DFT (LDA) gives Pb2S2Se4Te in C2 a volume of 24.1 A^3/atom.
BLYP gives AuTiZn2 in P4/mmm a min. optical phonon freq. at Γ (imag. as negative) of 92.30 cm⁻¹.
BEEF-vdW predicts that Ba2O6PdZr in Fm-3m (remark: doubtful) has a conduction-band effective mass of 0.37 mₑ.
rVV10 predicts that 2H-S2Sn has a calculated band gap of 0.99 eV. Measurements on it find a band gap of 2.2 eV (298 K, direct).
DFT (LDA) gives Nb5Fe in P4/mmm (+0.8% biaxial strain in the (001) plane) a volume of 16.3 A^3/atom.
SevenNet-l3i5+D3(BJ) (machine-learned potential) gives CaMg5P4 in P-3m1 ((0001) biaxial strain, ε = +1.6%) a min. optical phonon freq. at Γ (imag. as negative) of 84.56 cm⁻¹.
r²SCAN+SOC predicts that PtZn2Si in P63/mmc has an enthalpy of formation of -0.35 eV atom⁻¹.
r²SCAN+SOC gives Al2BaHg2Mg in P-3m1 an enthalpy of formation of -0.36 eV atom⁻¹.